RPBE on r2SCAN geometries predicts that the recoil ejection of HfF from the surface of fluorinated monoclinic HfO2(-111), with 18.3 F per nm², then modified (O replaced by 2 F: 2.3 per nm²) (HfF kicked collectively along the outward normal, 4 Hf–F + 1 Hf–O bonds to the surface, Hf depth 2.01 Å below the top atom, cell area 1.31 nm², 0 K) (remark: not checked against measurements) has a neutral HfF removal energy at frozen geometry of 18.38 eV.